DFT results

Compound & Space group & System & Functional & Remark & Result \\
\hline
Ta₂FeCoPt₄ & Cmmm & on the lattice of Ta2FeCoNi4 & HSE & doubtful: it relaxed to a cell whose proportions differ from the given one's by over 8% & density of electronic states g(E) within roughly 0.2 eV on either side of the Fermi level 0.209 states/eV per atom; spin polarisation near the Fermi level -10.38 %; largest atomic spin magnetic moment 2.595 μB \\
ScAgCuIn & F-43m & +2% biaxial strain in the (001) plane, other dimensions held & HSE & - & density of electronic states g(E) within roughly 0.2 eV on either side of the Fermi level 0.312 states/eV per atom; average Fermi velocity 7.234 10⁵ m/s; E_strain 8.454 meV/atom; half-trace of the in-plane stress tensor (compression negative) 3.498 GPa \\
ScCu₄In & F4̄3m & +2.4% uniaxial strain along [001], other dimensions held & r²SCAN+rVV10 & - & density of electronic states g(E) within roughly 0.2 eV on either side of the Fermi level 0.100 states/eV per atom; E_strain 5.095 meV/atom; uniaxial stress σ (positive in tension) 4.676 GPa \\
cobalt monosilicide & Immm & +1.12% shear strain between [010] and [001] & AM05 & - & density of electronic states g(E) within roughly 0.2 eV on either side of the Fermi level 0.556 states/eV per atom; average Fermi velocity 3.026 10⁵ m/s \\
Hf2B & R3m & - & vdW-DF2 & - & density of electronic states g(E) within roughly 0.2 eV on either side of the Fermi level 0.637 states/eV per atom \\
TaPt₂ & Immm & at 3 GPa & r²SCAN+SOC & - & density of electronic states g(E) within roughly 0.2 eV on either side of the Fermi level 0.502 states/eV per atom; average Fermi velocity 6.084 10⁵ m/s \\
Ti2Hg & I4/mmm & - & r²SCAN & - & density of electronic states g(E) within roughly 0.2 eV on either side of the Fermi level 0.771 states/eV per atom; average Fermi velocity 2.758 10⁵ m/s \\
MoNiSn & P6₃/mmc & on the lattice of NbNiSn & r²SCAN-L & - & density of electronic states g(E) within roughly 0.2 eV on either side of the Fermi level 0.681 states/eV per atom; spin polarisation near the Fermi level 5.46 %; largest atomic spin magnetic moment 0.985 μB \\